Simulation summary

Compound  System  Theory  Remark  E⊥(Br) at t = 14.8 fs [eV]  E⊥(Br) at t = 31.3 fs [eV]  E⊥(Br) at t = 49.3 fs [eV]  E⊥(Br) at t = 71.8 fs [eV]  E⊥(Br) at t = 98.8 fs [eV]  E⊥(Br) at t = 131.8 fs [eV]
a-InGaZnO4 with OH (reconstructed), OH → Br at 1.7 nm⁻²  recoil ejection of Br from the surface, Br atom 0.85 Å below the topmost atom, with 1 Br-Ga bond to the surface, 5.108 eV recoil along the outward surface normal, 1.16 nm² cell, 0 K, single trajectory  r²SCAN molecular dynamics  a learned potential made the glass  4.50  3.47  2.55  1.75  1.15  0.84